MnHf3N3 in P4/mmm, wavelength: 633, thickness: 10 by r2SCAN meta-GGA -> lowest principal plasma energy 3.06 eV, LSPR quality factor −ε′/ε″ (λ = 633 nm) 0.00
ZrICl in P21/m by r²SCAN+rVV10 -> net magnetic moment μ 0.0 μB per atom